First-principles data

compound  space group  theory  remark  formation energy per atom [eV/atom]
Mg2Cu3O5  R3m  MACE-MPA-0 (machine-learned potential)  -  -1.4
Hf3Zr2N5  R-3m  PBEsol  doubtful: it includes the strain energy of another functional's geometry  -2.0
CdPbSSe  #8  rSCAN  doubtful: it includes the strain energy of another functional's geometry  -0.6
CdHgTe2  R-3m  PBE  -  -0.1